First-principles data

Compound & Symmetry & System & Theory & Remark & Result \\
\hline
amorphous In-Ga-O with In:Ga = 2:1 & - & In atom (bonded to 6 O at 2.12 to 2.48 Å), defect-free, quenched sample 5 & r2SCAN with semicore states & such values missed their lab check, which had only other elements; a learned potential made the glass & C_Q(¹¹⁵In) 284 MHz \\
single Sn atom adsorbed at the B step edge (triangular microfacet) of Rh(111) & - & - & transition-state theory on PBEsol & the same calculation in r2SCAN+rVV10 missed its lab check on barriers & rate constant k(25 °C) per path for hops along the step's lower edge 20000 s⁻¹; rate constant k(100 °C) per path for hops along the step's lower edge 790000 s⁻¹; rate constant k(250 °C) per path for hops along the step's lower edge 5.1e+07 s⁻¹; rate constant k(400 °C) per path for hops along the step's lower edge 5.2e+08 s⁻¹ \\
monoclinic HfO2 & P21/c & Zr on Hf's site next to interstitial Cu, charge 0, spin 1/2, about C1 symmetry, nucleus: Cu with 3 O at 1.95 to 2.19 Å, 1 Zr at 2.55 Å and 3 Hf at 2.63 to 2.74 Å, part of the defect, 2.55 Å from the atom with the most spin & PBEsol on HSE06 geometries & transition-metal guests' couplings missed their lab check; this charge is never the stable one & ⁶³Cu isotropic hyperfine constant 1812 MHz; dipolar ⁶³Cu hyperfine coupling A_dip (A∥ = A_iso + 2A_dip) 35.9 MHz \\
amorphous TiSi2O6 & - & one H2O molecule, at one cell's bottleneck, in a ring of 4 Ti, 6 Si and 10 O atoms, centred 2.05 Å from the nearest atom of the undisturbed glass, closest contact H to O 1.82 Å & transition-state theory on r2SCAN+rVV10 & not checked against measurements; a learned potential made the glass; a lower path may be missing; uncertain by an order of magnitude or more; a real film may be far more permeable & decimal logarithm of the permeability P (mol m⁻¹ s⁻¹ Pa⁻¹) of that simulation cell in the dilute-gas limit at 200 °C -17.2; decimal logarithm of the permeability P (mol m⁻¹ s⁻¹ Pa⁻¹) of that simulation cell in the dilute-gas limit at 400 °C -16.8; decimal logarithm of the permeability P (mol m⁻¹ s⁻¹ Pa⁻¹) of that simulation cell in the dilute-gas limit at 900 °C -16.2 \\
4H-silicon carbide & - & Cl substituting for C complexed with P substituting for Si, 4H polytype, charge +1, Cs symmetry, local vibrational mode: the 3rd highest of 3, mostly of atoms other than the defect's P, in a phonon gap & r²SCAN & - & largest single-atom fractional contribution to the mode kinetic energy among the 3 C neighbors 1.81 Å away from the P of the defect 0.42; fraction of the mode's kinetic energy on a C atom 1.81 Å from the defect's P atom (2nd largest fraction among 3 such atoms) 0.14; kinetic energy fraction of the mode localized on a Si neighbor at 2.46 Å from the defect P 0.11; mode KE fraction on one C at 1.81 Å from defect P (3rd highest of 3 values) 0.05; kinetic energy fraction of the mode localized on the larger contributor of the 2 Si neighbors at 2.47 Å from the defect P 0.04; fraction of the mode's kinetic energy on a Si atom 2.47 Å from the defect's P atom (smaller fraction of 2 such atoms) 0.02 \\
amorphous In-Ga-Zn-O (In:Ga:Zn = 1:2:1) & - & O atom (bonded to 1 In, 2 Ga and 1 Zn at 1.89 to 2.16 Å), defect-free, quenched sample 7 & r2SCAN with semicore states & such values missed their lab check; a learned potential made the glass & ¹⁷O C_Q 2.33 MHz \\
rutile (titanium dioxide) & - & Os substituting for Ti, charge -1, spin 1/2, about C2h symmetry & DD-PBE0 on HSE06 geometries & - & summed spin population Σρ(O) 0.23 electrons; summed spin population Σρ(Os) 0.75 electrons; summed spin population Σρ(Ti) 0.02 electrons \\
amorphous In-Zn-O with In:Zn = 1:1 & - & O atom (bonded to 2 In and 2 Zn; 2.82 Å from the defect) at an O vacancy holding one H (charge -1; as H on metal; the missing O was bonded to 3 In; nearest metals In at 2.1 Å, In at 2.2 Å, In at 2.3 Å, Zn at 3.1 Å and Zn at 3.2 Å) & LAK on r2SCAN geometries & such values missed their lab check; a learned potential made the glass; it may ionize in a larger cell; metals trap two of the electrons, and in HSE06 such forms are almost never as stable as charge +1 & ¹⁷O C_Q 1.87 MHz \\
bare ruthenium (0001) substrate & - & band of the antisymmetric deformation of CH3 bonded to C (8 modes per cell) at the reacting site after the step SiH3(NiPr2) → SiH3* + NiPr2*, 1.0 nm² cell & r2SCAN+rVV10 & such values missed their lab check in r2SCAN+rVV10; the product may have lower forms & intensity-weighted mean harmonic frequency 1460 1/cm; harmonic frequency with H replaced by D 1058 1/cm \\
bare Cu(100) & - & surface Cu atom (bonded to 8 Cu, and to C of the adsorbate; 0.1 Å above the adsorbate-free surface's top heavy atom; one of 3 alike) beside the adsorbed product of the step CoCp(CO)2 → Co(C5H5)(CO)* + CO*, coverage 0.99 per nm² & r2SCAN+rVV10 & the product may have lower forms & shortest Cu–Cu bond length 2.49 Å; longest Cu–Cu bond length 2.55 Å; Cu–C bond length to the adsorbate 2.06 Å \\
bare SnO₂ rutile (110) surface & - & C atom (in C5HF6O2; bonded to 3 F and C; one of 2 alike) of reacted hexafluoroacetylacetone (enol) (split into C5HF6O2 (on Sn) and H (on O)), coverage 0.78 per nm² & r2SCAN ΔSCF on r2SCAN+rVV10 geometries & not checked against measurements; other products may be lower & C 1s BE shift relative to the free Hhfac molecule (C bonded to 3 F and C), 2-atom average -0.93 eV; initial-state part of the C 1s shift (relative to C bonded to 3 F and C in gaseous Hhfac, a mean over 2 such atoms) 0.25 eV; final-state (screening) part of the C 1s shift (relative to C bonded to 3 F and C in gaseous Hhfac, a mean over 2 such atoms) -1.18 eV \\
aqueous reaction HfF₃-OSi(OH)₃ + HCl (Hf–O cleavage, Hf silicate cluster model) & - & 3 further explicit waters, etchant at 1 mol/L, its parts already together, a path on which the metal first binds the new group & PBE0-D3(BJ)/SMD//B3LYP-D4 & this method missed its lab check; includes the metal's uptake of water; the metal may hold too few waters; forms with a further bridge, which can be much lower, were left out & G(reactant complex) − G(separated reactants) at 25 °C -66.9 kJ/mol; free energy of the Hf–Cl bond-forming transition state TS1 relative to the isolated reactants at 25 °C -22.2 kJ/mol; ΔG for forming the first intermediate, with the bond unbroken and a new non-water ligand on the metal, from the separate reactants at 25 °C -54.3 kJ/mol; relative free energy of the bond-intact second intermediate bearing a new non-aqua ligand on the metal (25 °C, sum of isolated reactants set to zero) -56.7 kJ/mol; relative Gibbs energy of TS3 (Hf-O scission, 25 °C, separated reactants = 0) -32.4 kJ/mol \\
the aqueous cleavage of the Sn-O bond of Sn(CH3)(OH)2-OSn(OH)2CH3 (a cluster model of a tin-oxo resist) by two HF & - & 3 further explicit waters, etchant at 1 mol/L, its parts already together, a path on which the metal first binds the new group & r2SCAN-D4/SMD//B3LYP-D4 & this method missed its lab check; includes the metal's uptake of water; the metal may hold too few waters; forms with a further bridge, which can be much lower, were left out & product-complex free energy at 25 °C, referenced to the free reactants -68.8 kJ/mol \\
pristine (010) facet of Pnma NiSi (smallest lattice constant b) & - & surface Ni atom (bonded to H and 5 Si, and to Si of the adsorbate; 0.2 Å above the adsorbate-free surface's top heavy atom) beside intact adsorbed SiH3(NMe2), coverage 0.89 per nm² & PBEsol ΔSCF on r2SCAN+rVV10 geometries & its lab check passed, but had no case like this; the thin slab distorts; the surface is metastable, as it has a lower form & Ni 2p3/2 CLS relative to the substrate component -0.40 eV \\
wurtzite aluminum nitride & P6₃mc & Li substituting for Al complexed with Mg substituting for Al, in its lowest form at each charge & DD-r2SCAN & the spin is unsure; not checked against measurements & V_rel (q = 0) 9.4 Å3; dE_f/dε for biaxial strain in the (001) plane, tension positive, q = 0 -248 meV/%; strain sensitivity of the defect formation energy under [100] uniaxial tensile stress, signed minimum over orientations (q = 0) -89 meV/%; strain sensitivity of the defect formation energy under [100] uniaxial tensile stress, signed maximum over orientations (q = 0) -88 meV/% \\
shorted BaTiO₃-based FeCAP (P4mm phase, (001) orientation) with Pt(001) electrodes & - & 25 cation planes thick, ending in BaO, fcc Pt strained to fit the film, abrupt single-domain model & r2SCAN+rVV10 & the same calculation in HSE06 missed its lab check & Φn (P pointing away from the interface) 0.60 eV; Schottky barrier for electrons ΦBn (P toward the contact) 1.07 eV; hole barrier height for polarization directed away from the interface 1.64 eV; Φp (P pointing toward the interface) 1.16 eV \\